DFT results

compound, case, method, remark, result
Ga vacancy near the interface of Al2O3 on GaN(0001), "GaN (0001) Ga-face against Al2O3, interface 1, 0.8 Å into GaN, site bonded to 3 N + 1 O", HSE, one site in one model; a metastable level; includes a wider rearrangement of the stack; not converged with the cell's size; this method missed its lab check; includes rebonding, vertical level above valence band of GaN (charge -1 to -2) 2.57 eV; relaxation energy after the vertical transition (charge -1 to -2) 0.90 eV; vertical level above valence band of GaN (charge -2 to -1) 1.09 eV; relaxation energy after the vertical transition (charge -2 to -1) 0.58 eV; mass-weighted displacement ΔQ between the charge states (-1/-2) 10.6 amu^½ Å
a Ga dangling bond (backed by three N) near the interface of HfO2 on GaN(0001), "0.7 Å into the GaN from interface 1, the Ga face, (0001), of GaN against HfO2", HSE, one site in one model; one charge is only metastable; this method failed its lab check on Si and SiC, vertical level above valence band of GaN (charge 0 to -1) 4.04 eV; relaxation energy after the vertical transition (charge 0 to -1) 0.75 eV; vertical level above valence band of GaN (charge -1 to 0) 2.12 eV; relaxation energy after the vertical transition (charge -1 to 0) 1.17 eV; mass-weighted displacement ΔQ between the charge states (0/-1) 3.9 amu^½ Å
an N vacancy near the interface of pseudomorphic Al0.5Ga0.5N on GaN(0001), "1.0 Å into the Al0.5Ga0.5N from interface 1, the Ga face, (0001), of GaN against Al0.5Ga0.5N, at a site bonded to 1 Al + 3 Ga", HSE, one site in one model; this method missed its lab check, vertical level above valence band of GaN (charge +1 to 0) 3.87 eV; relaxation energy after the vertical transition (charge +1 to 0) 0.71 eV; vertical level above valence band of GaN (charge 0 to +1) 2.31 eV; relaxation energy after the vertical transition (charge 0 to +1) 0.85 eV; mass-weighted displacement ΔQ between the charge states (+1/0) 3.0 amu^½ Å
"threefold-coordinated Ga atom with one dangling bond and three N neighbours, near the interface between Si3N4 and the polar faces of GaN", "Ga-face GaN(0001)/Si3N4, interface no. 1, 0.6 Å on the GaN side", HSE, one site in one model; this method failed its lab check on Si and SiC, vertical level above valence band of GaN (charge +1 to 0) 3.64 eV; relaxation energy after the vertical transition (charge +1 to 0) 1.08 eV; vertical level above valence band of GaN (charge 0 to +1) 1.43 eV; relaxation energy after the vertical transition (charge 0 to +1) 1.13 eV; mass-weighted displacement ΔQ between the charge states (+1/0) 4.0 amu^½ Å
O vacancy near the interface of SiO2 deposited on the polar faces of GaN, "1.8 Å into the amorphous SiO2 from interface 2, the N face, (000-1), of GaN against SiO2, at a site bonded to 1 Ga + 1 Si", HSE, one site in one model; a metastable level; the defect moves or rebonds away from this site; not converged with the cell's size; this method missed its lab check; includes rebonding, vertical level above valence band of GaN (charge +1 to 0) 3.72 eV; relaxation energy after the vertical transition (charge +1 to 0) 2.39 eV; vertical level above valence band of GaN (charge 0 to +1) -0.11 eV; relaxation energy after the vertical transition (charge 0 to +1) 1.44 eV; mass-weighted displacement ΔQ between the charge states (+1/0) 13.5 amu^½ Å
H interstitial near the interface of pseudomorphic Al0.25Ga0.75N with GaN(0001), "Ga-polar (0001) GaN/Al0.25Ga0.75N interface #1, site 5.3 Å into GaN, 1-fold coordinated to N at q = +1, 3-fold to Ga at q = -1", HSE, one site in one model; a metastable level; this method missed its lab check, vertical level above valence band of GaN (charge 0 to -1) 3.08 eV; relaxation energy after the vertical transition (charge 0 to -1) 1.06 eV; vertical level above valence band of GaN (charge -1 to 0) 1.13 eV; relaxation energy after the vertical transition (charge -1 to 0) 0.89 eV; mass-weighted displacement ΔQ between the charge states (0/-1) 2.2 amu^½ Å
an N dangling bond (backed by three Ga) near the interface of Al2SiO5 on GaN(0001), "1.2 Å into the GaN from interface 2, the N face, (000-1), of GaN against Al2SiO5", HSE, one site in one model; this method failed its lab check on Si and SiC, vertical level above valence band of GaN (charge 0 to -1) 2.21 eV; relaxation energy after the vertical transition (charge 0 to -1) 0.83 eV; vertical level above valence band of GaN (charge -1 to 0) 0.58 eV; relaxation energy after the vertical transition (charge -1 to 0) 0.79 eV; mass-weighted displacement ΔQ between the charge states (0/-1) 2.5 amu^½ Å